compound; space group; theory; E_f [eV atom⁻¹]
NbWMo2; Fm-3m; PET-OMat-S (machine-learned potential); -0.09
tetragonal Pd2CoFe9; P4/mmm, #123; PBEsol; 0.06